{"formula": "CsInCl2", "sg": "C2/c", "xc": "HISS", "theoretical direct band gap [eV]": 3.405}
{"formula": "Zn2MgS2Te", "sg": "Imm2, #44", "case": "-2.4% uniaxial deformation along [100]", "xc": "r2SCAN", "E_strained − E_unstrained [meV atom⁻¹]": 3.432, "applied uniaxial stress (σ > 0 for tension) [GPa]": -1.935}